We ran r²SCAN+rVV10 on In2Bi (P63/mmc) and found that its occupation n_5s per In atom is 1.5, its In 5s-band center vs. EF (occupied states) is -4.48 eV, its occupation n_5p per In atom is 1.6, its occupation n_6s per Bi atom is 1.7, its Bi 6s-band center vs. EF (occupied states) is -10.65 eV and its occupation n_6p per Bi atom is 3.1.
We ran DFT-r2SCAN on Ag2 Mg6 Rh1 (No. 164) and found that its occupation n_4d per Rh atom is 9.0, its Rh 4d-band center vs. EF (occupied states) is -1.87 eV, its occupation n_4d per Ag atom is 9.9 and its Ag 4d-band center vs. EF (occupied states) is -5.43 eV.
When Ca1 Cr1 O12 P4 (No. 15) is calculated with r²SCAN+U, the occupation n_3d per Cr atom is 4.3, the mean energy of the filled chromium 3d states measured from the valence band edge is -1.89 eV, the occupation n_3p per P atom is 0.9, the mean energy of the filled phosphorus 3p states measured from the valence band edge is -7.96 eV, the occupation n_2p per O atom is 4.8 and the mean energy of the filled oxygen 2p states measured from the valence band edge is -5.88 eV.
We ran DFT-r2SCAN on La2 Pt1 Sn1 (No. 38) and found that its occupation n_5d per La atom is 2.0, its La 5d-band center vs. EF (occupied states) is -1.97 eV, its occupation n_4f per La atom is 0.2, its La 4f-band center vs. EF (occupied states) is -1.54 eV, its occupation n_5d per Pt atom is 9.0 and its Pt 5d-band center vs. EF (occupied states) is -3.06 eV.
When Ge1 Pt9 Ti2 (No. 123) is calculated with DFT-r2SCAN, the occupation n_4p per Ge atom is 2.6 and the Ge 4p-band center vs. EF (occupied states) is -5.53 eV.
We ran DFT-r2SCAN on Ge2 Ni9 Ti1 (No. 123) and found that its occupation n_3d per Ti atom is 2.9, its Ti 3d-band center vs. EF (occupied states) is -2.77 eV, its occupation n_3d per Ni atom is 8.9, its Ni 3d-band center vs. EF (occupied states) is -2.02 eV, its occupation n_4s per Ge atom is 1.5 and its Ge 4s-band center vs. EF (occupied states) is -9.85 eV.
When Mn1 Nb2 Ni9 (No. 123) is calculated with DFT-r2SCAN, the occupation n_4d per Nb atom is 4.4, the Nb 4d-band center vs. EF (occupied states) is -3.99 eV, the occupation n_3d per Mn atom is 5.6, the Mn 3d-band center vs. EF (occupied states) is -3.16 eV, the occupation n_3d per Ni atom is 8.8 and the Ni 3d-band center vs. EF (occupied states) is -2.62 eV.
We ran DFT-r2SCAN on Au1 Cu2 Ge1 Se4 (No. 121) and found that its occupation n_4p per Ge atom is 2.2, its occupation n_4p per Se atom is 4.6 and its Se 4p-band center vs. EF (occupied states) is -3.60 eV.
When Cu2PtSn (Pmmn) is calculated with DFT-r2SCAN, the occupation n_3d per Cu atom is 9.8, the Cu 3d-band center vs. EF (occupied states) is -3.05 eV, the occupation n_5d per Pt atom is 9.2, the Pt 5d-band center vs. EF (occupied states) is -3.63 eV, the occupation n_5s per Sn atom is 1.5 and the Sn 5s-band center vs. EF (occupied states) is -8.36 eV.
We ran DFT-r2SCAN on CaGa (I4/mmm) and found that its occupation n_4s per Ga atom is 1.4, its Ga 4s-band center vs. EF (occupied states) is -5.88 eV, its occupation n_4p per Ga atom is 2.8 and its Ga 4p-band center vs. EF (occupied states) is -1.72 eV.
We ran r²SCAN+rVV10 on C10H8Cl2I2N2Pt (No. 15) and found that its occupation n_2p per N atom is 3.4, its mean energy of the filled nitrogen 2p states measured from the valence band edge is -5.90 eV, its occupation n_1s per H atom is 0.7, its mean energy of the filled hydrogen 1s states measured from the valence band edge is -6.64 eV, its occupation n_5d per Pt atom is 8.5 and its mean energy of the filled platinum 5d states measured from the valence band edge is -1.73 eV.
We ran DFT-r2SCAN on LaPd3Ge2 (C2/m) and found that its occupation n_5d per La atom is 2.1, its La 5d-band center vs. EF (occupied states) is -2.63 eV, its occupation n_4f per La atom is 0.2, its La 4f-band center vs. EF (occupied states) is -2.03 eV, its occupation n_4d per Pd atom is 9.2 and its Pd 4d-band center vs. EF (occupied states) is -3.36 eV.
We ran r²SCAN+rVV10 on Au3 Bi2 Sn1 (No. 63) and found that its occupation n_6s per Bi atom is 1.9, its Bi 6s-band center vs. EF (occupied states) is -11.07 eV, its occupation n_6p per Bi atom is 3.2 and its Bi 6p-band center vs. EF (occupied states) is -3.34 eV.
When Eu3 In1 P3 (No. 62) is calculated with r²SCAN+rVV10, the occupation n_5d per Eu atom is 1.5, the occupation n_4f per Eu atom is 6.9, the Eu 4f-band center vs. EF (occupied states) is -0.36 eV, the occupation n_5s per In atom is 0.9, the In 5s-band center vs. EF (occupied states) is -7.52 eV and the occupation n_5p per In atom is 1.7.
We ran DFT-r2SCAN on Rb2WO4 (dirubidium tungstate) (No. 12) and found that its occupation n_4p per Rb atom is 6.0, its mean energy of the filled rubidium 4p states measured from the valence band edge is -8.33 eV, its occupation n_5d per W atom is 3.2, its mean energy of the filled tungsten 5d states measured from the valence band edge is -2.93 eV, its occupation n_2p per O atom is 4.9 and its mean energy of the filled oxygen 2p states measured from the valence band edge is -1.41 eV.
When Co4 In6 Sr1 (No. 42) is calculated with DFT-r2SCAN, the occupation n_3d per Co atom is 7.8, the Co 3d-band center vs. EF (occupied states) is -2.38 eV, the occupation n_5s per In atom is 1.3, the In 5s-band center vs. EF (occupied states) is -5.45 eV, the occupation n_5p per In atom is 2.2 and the In 5p-band center vs. EF (occupied states) is -2.95 eV.